Calculations on V<sub>3</sub>Pt<sub>4</sub> [I4/mmm, no. 139] with r²SCAN yield a rigidity modulus of 117 GPa and a Young's modulus of 299 GPa.